When W2O3(PO4)2 in No. 62 (at 300 K) is calculated with r2SCAN meta-GGA, the median group velocity of heat-carrying phonons along the direction of highest thermal conductivity is 1.9 km/s and the median τ_ph (heat carriers, highest-κ direction) is 3.6 ps.